According to r2SCAN meta-GGA, monoclinic Ga2O3 (No. 12) (monoclinic β-gallia structure with a > c > b and β = 104°, sheared along [010] on (100), all other stresses zero) (remark: past the first instability in r2SCAN) has a distance between the Ga-O neighbours that the load stretches most (at 15.8% shear strain) of 2.229 Å.